M06-HF run on AlIn2N3 [P3m1, #156], (0001)-plane biaxial strain: -3%, cell clamped out of plane finished: computed E_gap = 7.73 eV
PET-OMAD-S (machine-learned potential) run on HfO8Si2Sn [C2/m, #12] finished: cell volume per atom = 10.0 Å^3/atom